DFT results

[RPBE] trigonal Pb3 Si3 Sn2 (space group #156) (remark: doubtful): N(E) within ~0.2 eV of EF = 0.325 states/eV per atom
[vdW-DF-C09] trigonal C1 Nb1 W1 (space group #156), uniaxial ε_[11-20] = +1%, ε⊥ = 0: N(E) within ~0.2 eV of EF = 0.365 states/eV per atom, average Fermi velocity = 6.242 10⁵ m/s, total energy per atom referenced to zero strain = 2.143 meV/atom, uniaxial tensile stress (negative in compression) = 5.072 GPa